First-principles data

crystal; symmetry; system; expt.; functional; remark; result
WMoS4; P-6m2; -; -; PBE+D3(BJ); -; volume 17 Å³ per atom
WO3; Pm-3m; -1.6% uniaxial strain along [001]; unstrained WO3 (P21/c): density = 7.27 g/cm³; DFT (LDA); -; "density 7.193 g/cm³; mean distance to the nearest neighbour 1.879 Å; shortest distance from W to its first shell of neighbours 1.863 Å; longest distance from W to its first shell of neighbours 1.895 Å; mean transverse strain 0.108 %"
NbS₂; -; isolated sheet; -; DFT-PBEsol; -; work function 6.1 eV
SnSi₃Ge₄; Pmm2; -; -; HSEsol; -; computed smallest direct gap 0.803 eV
PdNa₂C₂; P3̄m1; -; -; DFT-PBEsol; -; lowest optical phonon at the zone centre (negative if imaginary) 87.27 cm⁻¹
Mg₄Se₃S₅; P1; -; -; r2SCAN+D3(BJ)-ATM; doubtful: it includes the strain energy of another functional's geometry; energy of formation -1.0 eV per atom
InAlO₃; R3c; -; -; DFT (LDA); -; hole mass (harmonic mean over directions) 2.708 m_e
Hg2SSe; P-4m2; +1% uniaxial strain along [001], other dimensions held; -; DFT (r2SCAN); without LO-TO splitting; top optical phonon 221 cm⁻¹
Li3Sn2Bi2; C2/m; -; -; PET-MAD-S 1.6 (machine-learned potential); -; volume 26 Å³ per atom
TaNb3; Fm-3m; -; -; PET-OMat-S (machine-learned potential); -; volume 18 Å³ per atom
Mo₃WN₄; C2/m; +1.5% strain applied along the [010] axis; -; DFT (r2SCAN); -; "lattice constant a 12.37 Å; lattice constant b 2.896 Å; lattice constant c 4.933 Å; density 10.80 g/cm³; mean distance to the nearest neighbour 2.163 Å; shortest distance from N to its first shell of neighbours 2.151 Å"
MgAg₂Sc; Fm3̄m; -; -; WC; -; energy of formation -0.3 eV per atom